Computed values

trigonal VSb₂I₂ [P-3m1, No. 164], element: Sb by DFT-r2SCAN -> average Sb 3d5/2 screening shift 0.51 eV